rhombohedral ordered In₀.₈₇₅Ga₀.₁₂₅Se in R3m; rev-vdW-DF2 (remark: doubtful: it includes the strain energy of another functional's geometry); ΔHf -0.48 eV/atom
Mg5La6Ag in Cmmm; PBEsol; ΔHf -0.10 eV/atom
trigonal CdCo₂F₆ in P-31m; r2SCAN; ΔHf -2.31 eV/atom
monoclinic Bi₂FInO₄ in C2/m; r2SCAN+D3(BJ); ΔHf -1.70 eV/atom
hexagonal Hf₅Si₄ in P6₃/mcm; r2SCAN; ΔHf -0.76 eV/atom
CaMg2ZnN in P4/mmm; PET-MAD-S 1.6 (machine-learned potential); ΔHf -0.48 eV/atom
tetragonal Mo₂O₆W in P4₂/mnm; r2SCAN; ΔHf -2.04 eV/atom
Ru4TaNb3C6 in P1; PET-OMat-S (machine-learned potential); ΔHf -0.09 eV/atom